First-principles data

1. TiTaMoRu (F-43m), point defect W_Mo, substitution level 1/8: DFT (r2SCAN) substitutional energy 0.42 eV
2. RbBaBr3 (Pmmn), (100)-oriented surface, thickness t = 7.3 Å: DFT (LDA) VBM depth below vacuum 5.64 eV